Computed values

An O atom (bonded to 1 In and 4 Zn; 2.77 Å from the defect) at an O vacancy holding one H (charge -1; as H on metal; the missing O was bonded to 1 In and 3 Zn; nearest metals Zn at 1.9 Å, Zn at 2.0 Å, Zn at 2.1 Å, In at 2.2 Å and Zn at 3.1 Å) in amorphous In-Zn oxide (In:Zn = 1:3) was studied in HSE06 on r²SCAN geometries (remark: such values missed their lab check; a learned potential made the glass; it may ionize in a larger cell; metals trap two of the electrons, and in HSE06 such forms are almost never as stable as charge +1), where its quadrupole coupling C_Q of ¹⁷O equals -1.76 MHz. An O atom (bonded to 3 In and 1 Zn; 3.17 Å from the defect) at an O vacancy (charge 0; the missing O was bonded to 3 In and 1 Zn; nearest metals In at 1.6 Å, Zn at 1.8 Å, In at 2.0 Å, In at 2.9 Å and In at 3.7 Å) in In-Zn-O in the amorphous phase (In:Zn at. ratio 2:1) was studied in HSE06 on r²SCAN geometries (remark: such values missed their lab check; a learned potential made the glass; includes a lasting rearrangement of the glass), where its quadrupole coupling C_Q of ¹⁷O equals -2.29 MHz. Within HSE06 on r²SCAN geometries, an O atom (bonded to 3 Ga at 1.83 to 1.97 Å) in Ga-Zn-O in the amorphous phase (Ga:Zn at. ratio 5:1) (no defects, quench #7) (remark: such values missed their lab check; a learned potential made the glass) is found to have a quadrupole coupling C_Q of ¹⁷O of 5.52 MHz. Within LAK on r²SCAN geometries, an O atom (of a hydroxyl; neighbours Zn at 1.98 Å (which has 4 O), Ga at 2.04 Å (5 O); H at 0.970 Å; 0.97 Å from the defect) at interstitial H (charge -1; as a hydroxyl; nearest metals Zn at 2.4 Å, Zn at 2.4 Å, Zn at 2.5 Å, Ga at 2.6 Å and Zn at 2.8 Å) in Ga-Zn-O in the amorphous phase (Ga:Zn at. ratio 1:5) (remark: such values missed their lab check; a learned potential made the glass; metals trap two of the electrons, and in HSE06 such forms are almost never as stable as charge +1) is found to have a quadrupole coupling C_Q of ¹⁷O of -7.58 MHz and a field-gradient asymmetry η of 0.17.